First-principles data

At the HSE12s level, the point defect Li_Co in Heusler MnCo2Si (1 in every 16 substituted) shows a density of states within about 0.4 eV of the Fermi level of 0.421 states/eV per atom, a spin polarisation near the Fermi level of -41.38 %, a net spin moment of the cell of 49.13 μB and a largest spin moment on one atom of 3.812 μB.
According to DFT (r2SCAN), the point defect F_i^0 in Cs2 F6 Ir1 (space group Fm-3m) (36-atom supercell) has a density of states within about 0.4 eV of the Fermi level of 0.384 states/eV per atom, a spin polarisation near the Fermi level of -75.20 %, a net spin moment of the cell of 5 μB and a largest spin moment on one atom of 0.692 μB.